According to HSE06 with spin–orbit coupling, valence-band holes in BaLaAuTe2Se (Cmcm) has a S at carrier concentration 1e+18 cm⁻³ and T = 300 K of 384 μV K⁻¹, a S at carrier concentration 1e+19 cm⁻³ and T = 300 K of 201 μV K⁻¹, a S at carrier concentration 1e+20 cm⁻³ and T = 300 K of 89 μV K⁻¹ and a S at carrier concentration 1e+21 cm⁻³ and T = 300 K of 28 μV K⁻¹. At the r²SCAN with spin–orbit coupling level, conduction-band electrons in SrYAuSe3 (P21/m) (remark: The undoped crystal's own electrons and holes change the coefficient by 10 μV/K or more up to 10¹⁸ per cm³ at 600 K and up to 10¹⁹ at 900 K, and the second set's often at heavier doping and lower temperature too. Those values hang on the gap, and on giving electrons and holes the same relaxation time. r2SCAN usually makes a gap too narrow. HSE06 gives these bands a gap of 0.91 eV) shows a S at carrier concentration 1e+18 cm⁻³ and T = 300 K of -379 μV K⁻¹, a S at carrier concentration 1e+19 cm⁻³ and T = 300 K of -202 μV K⁻¹ and a S at carrier concentration 1e+20 cm⁻³ and T = 300 K of -82 μV K⁻¹.